First-principles data

We ran rev-vdW-DF2 on CH3I adsorbed on Ni-terminated δ-Ni2Si(100) (axes b < a < c) and found that its minimum adsorbate–surface I–Ni distance is 2.58 Å, its length of the longest C-H bond within the adsorbed species is 1.10 Å and its r(C–I) within the adsorbate is 2.19 Å.